At the PBEsol level, NaTaO₃ in its perovskite form (stress-free, space group Pnma, pseudocubic axes a ≤ b ≤ c, single domain at 0 K and fixed strain) (remark: the same calculation in r2SCAN+rVV10 missed its lab check; the soft mode is very sensitive to the pseudopotentials) shows a total (electronic + ionic) dielectric constant along a of 172, a static permittivity ε_b of 172 and a static relative permittivity along the c axis of 165.

According to RPBE-D3//r²SCAN+rVV10, Si(nPr)(OMe)3 adsorbed on hydroxylated anatase TiO2(001), with 4.7 terminal OH per nm² (coverage 0.78 per nm², intact) (remark: not checked against measurements; the real surface's reconstruction is left out) has an energy of adsorption, negative when adsorption is favorable of -1.11 eV.

According to r2SCAN, an In atom (bonded to 5 O; 2.42 Å from the defect) at interstitial H (charge +1; as a hydroxyl; nearest metals In at 2.4 Å, In at 2.6 Å, Zn at 2.8 Å, Zn at 2.8 Å and Ga at 2.8 Å) in non-crystalline InGaZnO₄ formed by cooling at 270 kelvin per picosecond (remark: such values missed their lab check, which had only other elements; a learned potential made the glass) has a ¹¹⁵In nuclear quadrupole coupling constant (C_Q) of -252 MHz and an asymmetry parameter of the nuclear quadrupole interaction of 0.48.

According to r2SCAN, the (Nᵢ–Sn_Si) defect complex in Si (charge 0, Cs symmetry, local vibrational mode: the highest of 3) has a harmonic wavenumber ν̃ of 913 1/cm, a harmonic frequency calculated in the 64-atom host supercell with one k-point of 928 1/cm and a harmonic wavenumber after ¹⁴N → ¹⁵N isotopic substitution at the defect N atom of 889 1/cm.

According to harmonic transition-state theory on rev-vdW-DF2, the splitting of CCHCHCHCHC* into CHCHCHC* and CHC* on the C54-TiSi₂(111) surface with silicon as the outermost layer (remark: this method missed its lab check on barriers; the surface itself rearranges; the barrier may be far too high, as the path may not begin at the reactant's lowest pose) has a 300 °C reverse rate constant per site at unit coverages, log10(k/s⁻¹) of 6.1.

According to CCSD(T)//ωB97X-D3(BJ), the gas-phase dissociation SiH2(NCMe) → SiH(NCMe) + H (NCMe: acetonitrile) (remark: not checked against measurements) has a D_0 of 3.16 eV.

At the ωB97M-V/SMD//B3LYP-D4 level, the solution-phase reaction Si(NH₂)(OSiH₃)₂(NHSiH₃) + H₃PO₄ → SiH₃(NH₂) + Si(NH₂)(OSiH₃)₂(OP(O)(OH)₂) with water as the solvent (undissociated molecules at 1 mol/L in pure water, no explicit solvent) (remark: checked against only a few measurements) shows a reaction Gibbs energy Δ_rG at 25 °C of -38.9 kJ/mol and a change in electronic energy on reaction of -52.3 kJ/mol.

According to RPBE, the (V_Si–As_Si) defect complex in MnP-type NiSi (in the lowest form on its migration path) (remark: not checked against measurements) has a defect relaxation volume of -0.6 Å^3.

At the RPBE//rev-vdW-DF2 level, the reaction SiCl2N(CH3)2* → N(CH3)2* + SiCl2* on Si-terminated NiSi2(111) (remark: not checked against measurements) shows an energy of reaction with all species adsorbed separately of 0.15 eV.

According to PBEsol, Cuᵢ in alpha-Al₂O₃ (in the lowest form on its migration path) (remark: not checked against measurements) has a lowest principal value of the force dipole tensor at defect charge q = +1, Fermi level at the top of the valence band (positive when it dilates the crystal) of 10.7 eV, an elastic dipole tensor, middle principal component, q = +1, E_F at VBM, positive if the defect expands the lattice of 10.7 eV and a largest elastic dipole eigenvalue at charge +1, Fermi energy at the valence-band maximum (positive if the lattice expands) of 26.3 eV.

According to transition-state theory on HSE06-D3(BJ)//r²SCAN+rVV10, the reaction Si(OH)(OtBu)3 → C12H27O4Si* + H* (by O-H scission, opening one of the surface's Si-O bonds; Si(OH)(OtBu)3 = tris(tert-butoxy)(hydroxy)silane) on amorphous SiO₂ surface with an OH density of 4.1 nm⁻² (1.45 nm² cell, gas at 10 Pa) (remark: r2SCAN+rVV10 missed its lab check on sticking probabilities; one patch of a glass that a learned potential made; the slab has a lower form) has an E_a(from adsorbed state, 250 °C) in the Arrhenius rate law of 1.22 eV, a decadic logarithm of the rate coefficient in s⁻¹ for reaction out of the adsorbed state at 250 °C of 0.9, a log10(k_−1/s⁻¹) for the reverse step at 250 °C of 2.0 and a log10 of the forward turnover frequency in s⁻¹ at 250 °C, neglecting the reverse reaction of 0.0.

At the r²SCAN+rVV10//rev-vdW-DF2 level, [CH3][N]1[Si]2[N]([CH3])[C]12[CH3] adsorbed on Ir(111) (remark: the same calculation in rev-vdW-DF2 missed its lab check) shows a formation energy relative to CH₄(g), NH₃(g), SiH₄(g) and H₂(g) of 1.34 eV.

At the PBEsol level, Na migration by the interstitial mechanism in cubic Y2O3 (Ia-3) (path: the lowest for long-range travel, charge +1) (remark: a rival form or path lies close; not checked against measurements) shows a lowest eigenvalue of the saddle-point elastic dipole tensor relative to the orientation-averaged ground state (positive for lattice expansion) of -3.2 eV, an intermediate principal value of the saddle-point elastic dipole tensor relative to the orientation-averaged ground state (positive = expansive) of 6.1 eV and a largest eigenvalue of ΔP_ij = P_ij(saddle) − ⟨P_ij(ground state)⟩ averaged over orientations (positive for lattice expansion) of 7.2 eV.

According to rev-vdW-DF2, the reaction Ru(MeCp)2(g) + 17/2 CH3OH(g) → Ru(s) + 17/2 CO(g) + 12 CH4(g) (remark: this method missed its lab check, putting depositions too far uphill) has a reaction energy (electronic) of 0.54 eV, a ΔG at 200 °C with each gas at 1 bar of -8.00 eV, a ΔG at 300 °C with each gas at 1 bar of -9.52 eV and a ΔG at 400 °C with each gas at 1 bar of -11.03 eV.

At the HISS level, interstitial H next to interstitial N in monoclinic HfO2 (P21/c) (net spin 1 μB at charge +1 and 0 μB at charge 0, in a metastable form at charge +1) (remark: one charge is never the lowest (negative U); such values missed their lab check) shows an E_rel (q = +1, from the q = 0 geometry) of 1.65 eV, a Huang–Rhys factor on the q = +1 potential energy surface, starting from the q = 0 structure of 61, a ħΩ (charge +1, +1/0 configuration coordinate) of 24 meV, an E_rel (q = 0, from the q = +1 geometry) of 1.96 eV, a Huang–Rhys factor on the q = 0 potential energy surface, starting from the q = +1 structure of 54 and a ħΩ (charge 0, +1/0 configuration coordinate) of 33 meV.

According to r²SCAN+rVV10, the reaction SiHCl3(g) + H* → SiHCl2* + HCl(g) (exchange with a surface group; the two bonds swap partners) at a surface Ge atom on Ge(110):H (1.36 nm² cell) has a product-state bond length of the newly formed Si–Ge bond of 2.39 Å.

According to RPBE//r²SCAN+rVV10, the reaction Zr(acac)* + F* + Sn(acac)2(g) → Zr(acac)2* + SnF(acac)(g) at a top Zr atom (originally bonded to already come out onto the surface, 6.4 Å from its site, and has 6 F) on fluorine-terminated m-ZrO₂(1̄11) with a F surface density of 18.0 nm⁻² (in a rebuilt form of the surface, 1.33 nm² cell) (remark: not checked against measurements; crowded by its periodic images; includes a rearrangement of the surface; the surface has many rebuilt forms, and lower ones may exist; the surface is metastable, as it has a lower form) has a reaction energy ΔE for taking up the ligand of -0.41 eV.

According to B2GP-PLYP-D3(BJ)//ωB97X-D3(BJ), bond scission in a free HfCl(OH)₃ molecule to form HfCl(OH)₂ and OH (remark: not checked against measurements) has a D_0 of 5.72 eV.

At the HISS level, vacant O site in amorphous In–Ga–Zn oxide (In:Ga:Zn = 3:1:2) (remark: a learned potential made the glass; leaves out levels buried in the valence band; some of its traps are shallow in r2SCAN, and may ionise in a larger cell) shows a standard deviation among sites of the filled Kohn-Sham defect level, charge state 0 of 0.50 eV.

At the optB88-vdW//rev-vdW-DF2 level, the reaction HCOOH* → HCOO* + H* on Mo(110) precovered with 2.7 CH2CHCH2 per nm² (1.12 nm² cell) (remark: the same calculation in rev-vdW-DF2 missed its lab check on clean surfaces' barriers; the barrier may be too high, as the path starts above the reactants' lowest state) shows an energy barrier for the surface reaction from the adsorbed initial state of 0.58 eV, a reverse activation barrier from the separately adsorbed products of 1.99 eV and a transition-state destabilization relative to the clean surface, both energies referenced to the gas (positive = less stable) of 0.21 eV.

According to rev-vdW-DF2, loss of one Cl atom from adsorbed Al(CH₃)Cl₂ to the surface, forming Al(CH₃)Cl* and Cl*, on Al-terminated CuAl₂(001) (θ phase) (remark: this method puts whole depositions too far uphill) has an energy of reaction with all species adsorbed separately of 0.10 eV.

According to G0W0@r²SCAN + r²SCAN+rVV10 relaxation energies, Ag_W in tungstenite (WS₂) (No. 194) (remark: less sure for a partly filled d or f shell; a lower state may be missing; not converged with the cell's size; not checked against measurements) has an ε(1-/2-) − E_v of 1.17 eV.

According to r²SCAN+rVV10, polar orthorhombic (Pca21) Hf₀.₅Zr₀.₅O₂ ((011) film at +1% biaxial strain, one quasi-random Hf16Zr16O64 cell) (remark: not checked against measurements) has a lattice constant a of 5.303 Å, a cell length b of 5.042 Å and a lattice constant c of 5.072 Å.

According to RPBE//rev-vdW-DF2, CH3CHC adsorbed on Sc/Si-terminated ScSi(010) (axes c < a < b) (remark: the same calculation in rev-vdW-DF2 missed its lab check) has a formation energy referenced to gas-phase CH₄ and H₂ of 3.86 eV.

At the ωB97M-V/SMD//B3LYP-D4 level, the aqueous cleavage of the Mo-O bond of MoO2(OH)-OMoO2OH (a cluster model of MoO3) by OH⁻ (3 further explicit waters, etchant at 1 mol/L, hydrolysis) (remark: this method missed its lab check; includes the metal's uptake of water; the metal may hold too few waters; forms with a further bridge, which can be much lower, were left out) shows a ΔE_elec of the reactant complex vs. separated reactants of -184.3 kJ/mol, an electronic barrier to Mo–O bond scission measured from the separated reactants of -146.2 kJ/mol and an electronic energy change from the isolated reactants to the product complex of -155.3 kJ/mol.

At the LC-ωPBE-D3(BJ)/SMD//B3LYP-D4 level, the aqueous cleavage of the P-O bond of [PH(O)2-OPH(O)2]²⁻ by water (3 further explicit waters, in pure water, associative path) (remark: this method missed its lab check; the change with temperature is unreliable; continuum solvation is poor at so high a charge) shows a log₁₀(k_TST/s⁻¹) per bond (pure H₂O, 80 °C) of -6.9 and a log₁₀(k_TST/s⁻¹) per bond (pure H₂O, 160 °C) of -4.7.

At the ωB97M-V//ωB97X-D3(BJ) level, the gas-phase dissociation EtSH⁻ (in loosely held pieces) → CH2SH + CH3⁻ (parent molecule: ethanethiol) (remark: not checked against measurements; the ion is at best metastable) shows a dissociation energy at 0 K of 2.81 eV.

According to transition-state theory with Eckart tunneling on PBE0-D3(BJ)//ωB97X-D3(BJ), the gas-phase abstraction Si(CH3)3(N(CH3)2) + OH → Si(CH2)(CH3)2(N(CH3)2) + H2O has a base-10 logarithm of the limiting high-pressure rate constant k_∞ in cm³ molecule⁻¹ s⁻¹ at 100 °C of -11.1, a base-10 logarithm of the limiting high-pressure rate constant k_∞ in cm³ molecule⁻¹ s⁻¹ at 200 °C of -11.6, a base-10 logarithm of the limiting high-pressure rate constant k_∞ in cm³ molecule⁻¹ s⁻¹ at 300 °C of -11.9 and a base-10 logarithm of the limiting high-pressure rate constant k_∞ in cm³ molecule⁻¹ s⁻¹ at 400 °C of -12.1.

According to RPBE//r²SCAN+rVV10, the reaction 1/2 Cl2(g) → Cl(surface) on clean Al(100) surface after uptake of 18.9 Cl atoms/nm² (1.27 nm² cell) (remark: r2SCAN+rVV10 missed its lab check; a rebuilt layer, which a real surface needn't reach) has a cumulative average reaction energy up to this coverage, starting from zero of -1.72 eV and a coverage-averaged reaction energy, 12.6 nm⁻² → this coverage of -1.32 eV.

At the harmonic transition-state theory on rev-vdW-DF2 level, SiCl₂* → SiCl* + Cl* on Cu(111) (remark: this method missed its lab check on barriers) shows a log10 of the forward rate constant in s⁻¹ at 200 °C of 9.3, a log10 of the forward rate constant in s⁻¹ at 300 °C of 9.8, a log10 of the forward rate constant in s⁻¹ at 400 °C of 10.2, a 300 °C reverse rate constant per site at unit coverages, log10(k/s⁻¹) of 9.6 and a log10 of the reactive sticking probability at 300 °C of 0.0.

According to ωB97M-V//ωB97X-D3(BJ), gaseous PtOF (name: fluorooxoplatinum) (remark: the doublet is spin-contaminated, so the true gap may differ much; a ground state's spin is unsure) has an electronic energy difference E(doublet) − E(quartet) of 0.08 eV.

At the transition-state theory on rev-vdW-DF2//r²SCAN+rVV10 level, the reaction N-H* + Ru(dmpd)2 → N-Ru(dmpd)* + Hdmpd (Ru(dmpd)2 = bis(2,4-dimethylpentadienyl)ruthenium) at a full inhibitor layer of acetic acid (bound by AcOH + NH2* → C2H3O2* + NH3; 4.3 per nm²), less one molecule per cell, on amorphous Si₃N₄ with surface densities of 4.3 NH₂ and 4.3 NH per nm² (1.16 nm² cell, gas at 10 Pa) (remark: not checked against measurements; a spectator ligand has slipped on or left its metal; its edge-sharing tetrahedra may be unusually reactive; one patch of a glass that a learned potential made; the slab has a lower form; with estimated vibrations) shows a log10 of the net rate per site in s⁻¹ at 150 °C, ignoring competing reactions of -29.7, a log10 of the net rate per site in s⁻¹ at 250 °C, ignoring competing reactions of -24.5 and a log10 of the net rate per site in s⁻¹ at 350 °C, ignoring competing reactions of -20.9.